Calculated properties

We ran r2SCAN+rVV10 on Al3Ga2Sb5 in C2 (remark: doubtful: it includes the strain energy of another functional's geometry) and found that its formation energy per atom is -0.22 eV/atom.
We ran revPBE on InGaO3 in R-3 (remark: doubtful: it includes the strain energy of another functional's geometry) and found that its formation energy per atom is -1.48 eV/atom.